Simulation summary

According to ωB97X-D3(BJ), the gas-phase protolysis Rh(CH2CHCHCH2)Cp + CH3C(O)OH → Rh(CH2CHCHCH2)(CH3C(O)O) + CpH has a r(Rh–O) for the bond formed in the first product of 2.13 Å, a Rh–O Mayer bond order in the first product (new bond) of 0.80, a partial atomic charge (Hirshfeld) on Rh in product 1 of 0.35 e, a r_H–C (new bond in product 2) of 1.11 Å and a Mayer bond index for the H-C bond formed in the second product of 0.92. At the ωB97X-D3(BJ) level, the product complex of the gas-phase ligand exchange Rh(acac)(cod) + SiCl4 → Rh(cod)Cl + SiCl3OC(CH3)(CHC(CH3)(O)) (singlet; acac: acetylacetonate, cod: 1,5-cyclooctadiene) shows a Rh-O internuclear distance for the bond broken in going from reactants to products of 4.12 Å, a Rh-O Mayer bond order (bond broken by the reaction) of 0.00, a Si-Cl internuclear distance for the bond broken in going from reactants to products of 2.40 Å, a Si-Cl Mayer bond order (bond broken by the reaction) of 0.58, a Rh-Cl bond distance (bond that forms during the reaction) of 2.40 Å and a MBO(Rh–Cl) for the bond formed during the reaction of 0.47. According to ωB97X-D3(BJ), the gas-phase silylation Rh(acac)(cod) + SiHCl3 → Rh(SiCl3)(cod) + Hacac (Hacac: acetylacetone (enol), acac: acetylacetonate, cod: 1,5-cyclooctadiene) has a first reactant's reacting Rh–O bond length of 2.05 Å, a MBO(Rh–O) for the reacting bond in the first reactant of 0.70, a q(Rh) (Hirshfeld, reactant 1) of 0.34 e, an internuclear distance of the reacting H–Si bond in the second reactant of 1.47 Å and a Mayer bond order of the reacting H-Si bond in the second reactant of 0.94.